{"compound": "Ba3FeN3(0001) slab", "space_group": "P63/m, no. 176", "system": "Ba3FeN3-terminated, with Ba3FeN3 beneath", "method": "r²SCAN", "surface energy [J/m²]": 0.56}
{"compound": "AgGaSeS", "space_group": "Cc", "system": "(010) surface, ending in S over Ga", "method": "r²SCAN", "surface energy [J/m²]": 0.40}
{"compound": "NiCu(0 1 0) slab", "space_group": "Pmmn, no. 59", "system": "NiCu-terminated, with NiCu beneath", "method": "r²SCAN", "surface energy [J/m²]": 2.15}
{"compound": "SrRu2As2(1 0 1) slab", "space_group": "I4/mmm, no. 139", "system": "As-terminated, with Ru beneath", "method": "r²SCAN", "surface energy [J/m²]": 1.37}
{"compound": "scheelite-type gadolinium vanadate(1 1 0) slab", "system": "terminated by half a plane of O, with half a plane of O and GdV beneath", "method": "r²SCAN", "surface energy [J/m²]": 1.20}
{"compound": "nevskite (bismuth monoselenide)", "space_group": "P-3m1, no. 164", "system": "(0001) facet, Se-terminated, with Bi, Se, Bi, Se and Bi beneath", "method": "r²SCAN+rVV10", "surface energy [J/m²]": 0.15}
{"compound": "Ca2V2O7 (calcium pyrovanadate)", "space_group": "C2/m, no. 12", "system": "(0 1 0) facet, Ca-terminated, with 2 O beneath", "method": "r²SCAN", "surface energy [J/m²]": 0.72}
{"compound": "Y4PTe3(1 1 0) slab", "space_group": "Cmmm, no. 65", "system": "terminated by half a plane of Te, with Y beneath", "method": "r²SCAN+rVV10", "surface energy [J/m²]": 1.06}
{"compound": "monoclinic copper niobate(0 1 1) slab", "system": "O-terminated, with O and O beneath", "method": "r²SCAN", "surface energy [J/m²]": 1.01}
{"compound": "Na2SrMg(PO4)2(1 1 0) slab", "space_group": "C2/c, no. 15", "system": "terminated by O (out of NaPO2), with O, NaPO, NaPO (out of NaPO2) and O beneath", "method": "r²SCAN", "surface energy [J/m²]": 1.07}
{"compound": "In2GeTe(0 0 1) slab", "space_group": "I-42d, no. 122", "system": "terminated by half a plane of In, with GeTe beneath", "method": "r²SCAN+rVV10", "surface energy [J/m²]": 0.70}
{"compound": "GeMoO4(1 1 0) slab", "space_group": "I41md, no. 109", "system": "terminated by half a plane of O, with half a plane of O and GeMo beneath", "method": "r²SCAN", "surface energy [J/m²]": 1.42}
{"compound": "MgGa2S4 (magnesium thiogallate)", "space_group": "C2/c, no. 15", "system": "(0 1 0) facet, MgS2-terminated, with Ga2S2 beneath", "method": "r²SCAN", "surface energy [J/m²]": 0.53}
{"compound": "SrCo2As2(1 0 3) slab", "space_group": "I4/mmm, no. 139", "system": "Co-terminated, with As beneath", "method": "r²SCAN", "surface energy [J/m²]": 0.73}
{"compound": "CrB4 (chromium tetraboride)", "space_group": "Pnnm, no. 58", "system": "(1 0 0) facet, terminated by half a plane of Cr, with B beneath", "method": "r²SCAN", "surface energy [J/m²]": 4.00}
{"compound": "WMo(1 0 1) slab", "space_group": "P4/nmm, no. 129", "system": "terminated by half a plane of Mo, with WMo beneath", "method": "r²SCAN", "surface energy [J/m²]": 3.49}
{"compound": "Ni3Ge2(1 0 0) slab", "space_group": "Pmma, no. 51", "system": "terminated by half a plane of NiGe2, with 2 Ni beneath", "method": "r²SCAN", "surface energy [J/m²]": 1.75}
{"compound": "TiSe3 (titanium triselenide)", "space_group": "P21/m, no. 11", "system": "(1 0 0) facet, Se-terminated, with Ti beneath", "method": "r²SCAN+rVV10", "surface energy [J/m²]": 0.31}
{"compound": "tetragonal yttrium disilicide(1 0 5) slab", "system": "Si-terminated, with Y, Si and Si beneath", "method": "r²SCAN", "surface energy [J/m²]": 0.56}
{"compound": "WMoSe4(0001) slab", "space_group": "P-3m1, no. 164", "system": "Se-terminated, with Mo, Se, Se and W beneath", "method": "r²SCAN+rVV10", "surface energy [J/m²]": 0.20}
{"compound": "CrTi3S6(0001) slab", "space_group": "R-3, no. 148", "system": "terminated by half a plane of Cr, with 3 S beneath", "method": "r²SCAN", "surface energy [J/m²]": 0.64}
{"compound": "Al4TiO8", "space_group": "C2/m", "system": "(001) surface, ending in O over Al", "method": "r²SCAN", "surface energy [J/m²]": 1.51}
{"compound": "NaCl-type yttrium monosulfide(1 1 1) slab", "system": "terminated by half a plane of S, with Y beneath", "method": "r²SCAN", "surface energy [J/m²]": 1.17}
{"compound": "ScRuGe2(1 0 0) slab", "space_group": "Pbam, no. 55", "system": "terminated by 2 Sc, with ScGe2 beneath", "method": "r²SCAN", "surface energy [J/m²]": 1.39}